SCAN+rVV10 predicts that neutral antisite zinc on the tellurium sublattice (site 1 of 2) in ZnBeTe2 (space group Pmc21, orthorhombic) (32-atom supercell) (remark: doubtful: the result may have an error that comes from the set-up or the analysis) has a largest spin moment on one atom of 0.209 μB.
MS-PBEl predicts that Y2PTe (space group R3m, rhombohedral) has a density of states within about 0.4 eV of the Fermi level of 0.419 states/eV per atom.
GGA-PBEsol gives Ga3AgSr2Ge4 (space group P-4m2, tetragonal) a density of states within about 0.4 eV of the Fermi level of 0.321 states/eV per atom.
r2SCAN+SOC predicts that a Ti2HfSe(010) slab (space group Cmcm, orthorhombic) (14.6-Å-thick slab) has a work function of 3.64 eV.
HSE predicts that a neutral Au-on-Al antisite in ZrNiAuAl (space group P-6m2) (32-atom cell) has a density of states within about 0.4 eV of the Fermi level of 0.362 states/eV per atom.
GGA-PBEsol predicts that a neutral zinc monovacancy (next to 4 Sc and 4 Zn) in Zn2AgSc (space group F-43m, cubic) (32-atom cell, μ_i = μ_i(pure element)) has a defect formation energy of 0.92 eV.
r²SCAN predicts that a nanosheet of Sb4Se3Te3 (remark: doubtful) has an ionization energy of 5.33 eV.
MACE-MPA-0 (machine-learned potential) gives Al6Cr5 (space group Immm, orthorhombic) (remark: not the ground state) a highest zone-centre vibration of the computed cell of 329.0 cm⁻¹.
r²SCAN predicts that Zr2B (space group R3m, rhombohedral) has a density of states within about 0.2 eV of the Fermi level of 0.657 states/eV per atom.
LDA gives InBaAs (space group Pnma, orthorhombic) a density of states within about 0.4 eV of the Fermi level of 0.242 states/eV per atom.
r²SCAN gives silicon replacing germanium in PtHfGe (space group Pnma, orthorhombic) (1-in-8 replacement) a substitution energy of -0.64 eV.
rMS-RPBEl predicts that Bi substituting for Se in MgCdSe2 (space group P-4m2) (1 in 16) has a net spin moment of the cell of 0.999 μB and a largest spin moment on one atom of 0.264 μB.
r2SCAN+D3(BJ)-ATM+SOC predicts that neutral antisite zinc on the cadmium sublattice (site 1 of 3) in Zn2Cd3MgSe6 (space group P3m1, trigonal) (48-atom cell, μ_i = μ_i(pure element)) (remark: doubtful: it includes the strain energy of another functional's geometry) has a defect formation energy of -0.08 eV.
HSE gives germanium replacing ruthenium in RuB2 (space group Pmmn, orthorhombic) (1-in-8 replacement) (remark: doubtful: it includes the strain energy of another functional's geometry) a substitution energy of 5.15 eV.
r²SCAN predicts that an InZnAsSe(11-20) slab (space group R3m, rhombohedral) (4.2-Å-thick slab) has an ionization energy of 5.64 eV.
GGA-PBEsol predicts that a cubic GaPu3(311) slab (8.0-Å-thick slab) (remark: not the ground state) has a mean distance to the nearest neighbour of 2.998 Å, a distance between the film's outermost nuclei of 6.674 Å and a shortest distance between two atoms of 2.970 Å.